DFT results

Formula; Symmetry; Case; Functional; Remark; Result
Hf4Se (hafnium selenide); I-42d; (100) surface plane, film thickness 16.5 Å; MACE-MPA-0 (machine-learned potential); -; surface formation energy 1.26 J m⁻²
In5Ga2As2Sb5; R3m; point defect v_{Sb}[0] (site 3 of 5), simulation box of 42 atoms; DFT-PBEsol; doubtful: it relaxed to a cell whose proportions differ from the given one's by over 8%; average DOS within approximately ±0.4 eV of the Fermi level 0.125 states/eV per atom